- elpasolite Rb2KInF6: r²SCAN electron occupation of the 4p subshell per rubidium atom 6.0, Rb 4p-band center vs. VBM (occupied states) -7.31 eV, electron occupation of the 3p subshell per potassium atom 6.0, K 3p-band center vs. VBM (occupied states) -8.77 eV, electron occupation of the 5s subshell per indium atom 0.4, In 5s-band center vs. VBM (occupied states) -3.39 eV
- monoclinic K2ZrSnTe4 (potassium zirconium tin telluride) [P2/m]: r2SCAN+rVV10 electron occupation of the 3p subshell per potassium atom 6.0, DOS-weighted average of E − E_F over occupied K 3p states -14.84 eV, electron occupation of the 4d subshell per zirconium atom 2.7, DOS-weighted average of E − E_F over occupied Zr 4d states -2.96 eV, electron occupation of the 5s subshell per tin atom 1.9, DOS-weighted average of E − E_F over occupied Sn 5s states -6.06 eV
- tetragonal NaTlCdF6 (sodium thallium cadmium fluoride) [P42nm]: r²SCAN electron occupation of the 6s subshell per thallium atom 0.6, Tl 6s-band center vs. VBM (occupied states) -4.58 eV, electron occupation of the 6p subshell per thallium atom 0.5, Tl 6p-band center vs. VBM (occupied states) -2.31 eV, electron occupation of the 4d subshell per cadmium atom 9.9, Cd 4d-band center vs. VBM (occupied states) -4.57 eV
- BaPd2Si [Cmcm]: r²SCAN electron occupation of the 5p subshell per barium atom 6.0, DOS-weighted average of E − E_F over occupied Ba 5p states -14.17 eV, electron occupation of the 4d subshell per palladium atom 9.4, DOS-weighted average of E − E_F over occupied Pd 4d states -3.51 eV, electron occupation of the 3p subshell per silicon atom 3.1, DOS-weighted average of E − E_F over occupied Si 3p states -3.40 eV
- orthorhombic Y3RhIr2In2Sn [Amm2]: r²SCAN electron occupation of the 5p subshell per tin atom 2.7, DOS-weighted average of E − E_F over occupied Sn 5p states -3.20 eV
- trigonal Sr3Fe2SnO9 (strontium iron tin oxide) [P-3m1]: r2SCAN+U electron occupation of the 3d subshell per iron atom 5.6, DOS-weighted average of E − E_F over occupied Fe 3d states -5.85 eV, electron occupation of the 5s subshell per tin atom 0.5, DOS-weighted average of E − E_F over occupied Sn 5s states -7.19 eV, electron occupation of the 5p subshell per tin atom 0.9, DOS-weighted average of E − E_F over occupied Sn 5p states -4.31 eV
- monoclinic KLiZnCl4 (potassium lithium zinc chloride) [P21/m]: r2SCAN+rVV10 electron occupation of the 3p subshell per potassium atom 6.0, K 3p-band center vs. VBM (occupied states) -11.59 eV, electron occupation of the 3d subshell per zinc atom 10, Zn 3d-band center vs. VBM (occupied states) -5.00 eV, electron occupation of the 3p subshell per chlorine atom 5.7, Cl 3p-band center vs. VBM (occupied states) -1.42 eV
- Y3AuS [Pnma]: r2SCAN+rVV10 electron occupation of the 4d subshell per yttrium atom 2.1, DOS-weighted average of E − E_F over occupied Y 4d states -2.22 eV, electron occupation of the 5d subshell per gold atom 9.5, DOS-weighted average of E − E_F over occupied Au 5d states -5.04 eV, electron occupation of the 3p subshell per sulfur atom 4.6, DOS-weighted average of E − E_F over occupied S 3p states -5.13 eV
- orthorhombic Sr3Zn2In intermetallic [Cmmm]: r²SCAN electron occupation of the 3d subshell per zinc atom 10, DOS-weighted average of E − E_F over occupied Zn 3d states -7.19 eV, electron occupation of the 5s subshell per indium atom 1.7, DOS-weighted average of E − E_F over occupied In 5s states -5.11 eV, electron occupation of the 5p subshell per indium atom 3.2, DOS-weighted average of E − E_F over occupied In 5p states -1.10 eV
- orthorhombic C6H14Cl4N4 [Pnnm]: r2SCAN+rVV10 electron occupation of the 2p subshell per carbon atom 2.6, C 2p-band center vs. VBM (occupied states) -5.27 eV, electron occupation of the 1s subshell per hydrogen atom 0.5, H 1s-band center vs. VBM (occupied states) -7.22 eV, electron occupation of the 2p subshell per nitrogen atom 3.9, N 2p-band center vs. VBM (occupied states) -7.77 eV
- tetragonal Hf5NiRu4 intermetallic [P4/mmm]: r²SCAN electron occupation of the 5d subshell per hafnium atom 2.9, DOS-weighted average of E − E_F over occupied Hf 5d states -3.04 eV, electron occupation of the 3d subshell per nickel atom 8.7, DOS-weighted average of E − E_F over occupied Ni 3d states -2.69 eV, electron occupation of the 4d subshell per ruthenium atom 7.4, DOS-weighted average of E − E_F over occupied Ru 4d states -2.95 eV
- rhombohedral Sc3Ir4Sn intermetallic [R-3m]: r²SCAN electron occupation of the 5p subshell per tin atom 2.8, DOS-weighted average of E − E_F over occupied Sn 5p states -4.82 eV
- Ag6Zn5Al [Cmmm]: r²SCAN electron occupation of the 4d subshell per silver atom 9.8, DOS-weighted average of E − E_F over occupied Ag 4d states -5.59 eV, electron occupation of the 3d subshell per zinc atom 10, DOS-weighted average of E − E_F over occupied Zn 3d states -7.92 eV, electron occupation of the 3p subshell per aluminum atom 3.1, DOS-weighted average of E − E_F over occupied Al 3p states -3.66 eV
- Rb2NpI4Cl2 [C2/m]: r2SCAN+U electron occupation of the 4p subshell per rubidium atom 6.0, Rb 4p-band center vs. VBM (occupied states) -10.13 eV, electron occupation of the 6d subshell per neptunium atom 2.3, electron occupation of the 5f subshell per neptunium atom 3.9, Np 5f-band center vs. VBM (occupied states) -1.41 eV, electron occupation of the 5p subshell per iodine atom 5.4
- monoclinic Rh6PtSn intermetallic [C2/m]: r²SCAN electron occupation of the 5p subshell per tin atom 2.6, DOS-weighted average of E − E_F over occupied Sn 5p states -4.49 eV
- tetragonal LaAuZnGa2 intermetallic [I-4m2]: r²SCAN electron occupation of the 5d subshell per lanthanum atom 2.2, DOS-weighted average of E − E_F over occupied La 5d states -2.22 eV, electron occupation of the 4f subshell per lanthanum atom 0.1, DOS-weighted average of E − E_F over occupied La 4f states -1.72 eV, electron occupation of the 5d subshell per gold atom 9.5, DOS-weighted average of E − E_F over occupied Au 5d states -4.97 eV